Calculated properties

harmonic transition-state theory on rev-vdW-DF2 predicts that the reaction cyclo[C(CHCH3)CHCHCHCH]* → cyclo[C(CHCH2)CHCHCHCH]* + H* on Al-terminated Ni2Al3(10-11) (remark: this method missed its lab check on barriers) has a log10 k_fwd (s⁻¹) at 200 °C of 0.9, a log10 k_fwd (s⁻¹) at 300 °C of 3.0, a log10 k_fwd (s⁻¹) at 400 °C of 4.6, a 300 °C reverse rate constant per site at unit coverages, log10(k/s⁻¹) of 1.1 and a log10 of the reactive sticking probability at 300 °C of 0.0.

r²SCAN on HSE06 geometries gives a pair made of Al at the Si position and Sn at the Si position in alpha-quartz SiO2 (charge +1, spin 1, about C1 symmetry, nucleus: O with 1 Si at 1.60 Å and 1 Al at 1.67 Å, 2.74 Å from the atom with the most spin) (remark: HSE06, which gave the structure, may spread the hole too far) an oxygen-17 quadrupole coupling constant (QCC) of -2.44 MHz and a local spin population from Voronoi analysis of 0.144 electrons.

r²SCAN+rVV10 predicts that Ge(111), with one H on each top Ge atom, after replacing 0.8 H per nm² by Cl (1.25 nm² cell) (remark: this method missed its lab check on level shifts) has a shift of the vacuum level from the unmodified surface, relative to the potential deep in the slab of 0.31 eV.

r²SCAN ΔSCF predicts that an In atom (with a share of the trapped electrons; neighbours O at 2.15, 2.17 and 2.22 Å; nearest metal In at 2.98 Å; 1.74 Å from the defect) at an O vacancy holding one H (charge -1; as H on metal; the missing O was bonded to 4 In; nearest metals In at 1.7 Å, In at 1.9 Å, In at 2.6 Å, In at 2.6 Å and In at 4.0 Å) in non-crystalline In–Ga–Zn oxide with [In]:[Ga]:[Zn] = 10:1:1 (remark: not checked against measurements; a learned potential made the glass; it may ionize in a larger cell; metals trap two of the electrons, and in HSE06 such forms are almost never as stable as charge +1; without the cell's charged background, about 0.2 eV higher per unit of positive charge) has an In 3d core-level binding energy shift relative to the In average in the defect-free film of -0.10 eV.

r²SCAN+rVV10//rev-vdW-DF2 gives the dissociation Si2Cl6* → SiCl2SiCl3* + Cl* on the Ni-terminated δ-Ni2Si(100) surface (axis setting b < a < c) precovered with 22.9 Ni atoms per nm² (in-plane cell area 1.05 nm²) (remark: the same calculation in rev-vdW-DF2 missed its lab check on clean surfaces' barriers; may include the slab's own magnetism; the saddle is mainly another motion than the bond's breaking; the clean surface's value is doubtful) an ETS(covered) − ETS(clean), both relative to the gas phase of -0.46 eV.

RPBE predicts that an O vacancy near the interface of SiO2 on Si0.5Ge0.5(001) strained to Si (2.0 Å into the amorphous SiO2 from interface 1, total charge 0, reaction: Si-Si + HF → Si-F + H-Si) (remark: one path at one site in one model; an end point may not be fully relaxed; more than one step, with one saddle converged; the path dips below its end; the products have a lower arrangement; not checked against measurements) has a reverse barrier of 1.49 eV.

PBEsol on r²SCAN geometries gives Fe at the Zr position in ZrC (space group Fm-3m) (element-rich limits at μi = μi(pure element) or where a vacancy formation energy reaches zero, other compounds neglected) (remark: not checked against measurements) a dissolution energy of Fe from bulk Fe (Zr-rich) of 4.10 eV and a dissolution energy of Fe from bulk Fe (C-rich) of 3.13 eV.

DFT-r2SCAN predicts that an O atom (bonded to 3 In and 1 Zn; 3.12 Å from the defect) at interstitial H (charge +1; as a hydroxyl; nearest metals Zn at 2.2 Å, In at 2.6 Å, In at 2.7 Å, In at 2.7 Å and In at 2.9 Å) in indium zinc oxide (amorphous, 1 In per 1 Zn) (remark: not checked against measurements; a learned potential made the glass; without the cell's charged background, about 0.2 eV higher per unit of positive charge; with the core hole its sign may differ) has an initial-state ΔBE(O 1s) vs. the O mean in the defect-free film of 0.12 eV and an initial-state O 1s core-level binding energy shift relative to the same atom in the defect-free structure of 0.04 eV.